DFT results

CuBC4N4 [P-43m], Ga substituting for C, 1 in 16 by HSE12 (remark: doubtful) → calculated largest energy gap near the Fermi level 2.880 eV
calcium tin telluride (Ca2SnTe3) [Immm], Bi substitutional on Sn, dopant: Bi, 20% by optB86b-vdW → calculated largest energy gap near the Fermi level 0.980 eV, calculated E_LUMO − E_HOMO 0.000 eV
Bi2SSe2 [C2/m] by GW (G0W0 from r2SCAN) → calculated largest energy gap near the Fermi level 0.811 eV, calculated E_LUMO − E_HOMO 0.811 eV
tetragonal PdS by MS1 → calculated largest energy gap near the Fermi level 0.288 eV, calculated E_LUMO − E_HOMO 0.288 eV; vs expt.: band gap 1.6 eV (approximate, n-type)
Cs2NaInH6 [Fm-3m], Ba substituting for Cs, 1 in 8 by HSE06 hybrid DFT → calculated largest energy gap near the Fermi level 2.033 eV, calculated E_LUMO − E_HOMO 0.000 eV
B3P2As [Pmm2], Be substitutional on B (site 2 of 4), 1/12 substitution by WC → calculated largest energy gap near the Fermi level 0.866 eV, calculated E_LUMO − E_HOMO 0.000 eV
wurtzite GaN [P63mc] by HISS → calculated largest energy gap near the Fermi level 4.047 eV, calculated E_LUMO − E_HOMO 4.047 eV; vs expt.: band gap 3.44 eV (hexagonal, 298 K)
monoclinic In2Ge2O7, Er substitutional on In, 1/6 substitution by HSE06 hybrid DFT → calculated largest energy gap near the Fermi level 4.114 eV, calculated E_LUMO − E_HOMO 4.114 eV, total spin magnetic moment of the cell 3 μ_B, largest on-site spin moment 2.967 μ_B; vs expt.: undoped In2Ge2O7 (C2/m): band gap 4.43 eV